Computed values

crystal  space group  case  method  remark  result  lab value
K2NiF4-type C2S  I4/mmm, #139  -  AM05  -  lowest optical phonon at the zone centre (negative if imaginary) 191.2 cm⁻¹; mean electronic relative permittivity 3.778; long-wavelength refractive index (mean over directions) 1.944; birefringence (extraordinary less ordinary index) 0.008  Ca2SiO4 (larnite): refractive index 1.715 (at 589 nm, single tabulated value); Ca2SiO4 (β, P21/c): size of the birefringence 0.016
MgCuPdAu  Pmmm  -  PET-OMAD-S (machine-learned potential)  -  bulk modulus 130 GPa  -
ordered In0.5Al0.5BP2  Pmm2, #25  at 2.5 GPa  DFT-PBEsol  -  lowest optical phonon at the zone centre (negative if imaginary) 78.08 cm⁻¹  -
PdAl2  Fm-3m  -  DFT-r2SCAN  without LO-TO splitting  highest zone-center phonon frequency 281 cm-1  -
chalcopyrite ZnSiAs2  I-42d  at 3 GPa  DFT-HSE06  -  calculated band gap 1.75 eV  ZnSiAs2 (chalcopyrite, I-42d) at ambient pressure: band gap 1.7 eV (298 K)
Ti3Pt3Pb2Si  P3m1, #156  -  PET-OMat-S (machine-learned potential)  -  lowest optical phonon at the zone centre (negative if imaginary) 52.25 cm⁻¹; mean lattice thermal conductivity at 300 K 8.130 W/(m K); lattice thermal conductivity across the c axis at 300 K 8.497 W/(m K); lattice thermal conductivity along the c axis at 300 K 7.397 W/(m K); mean lattice thermal conductivity at 300 K with a single isotope of each element 8.182 W/(m K)  -
Ta3Au2  I4/mmm  -  optB88-vdW  -  density of states within about 0.4 eV of the Fermi level 0.605 states/eV per atom  -
Li3CeBi2  P-3m1, #164  -0.75% biaxial strain in the (10-10) plane  DFT-r2SCAN  without LO-TO splitting  highest zone-center phonon frequency 357 cm-1  -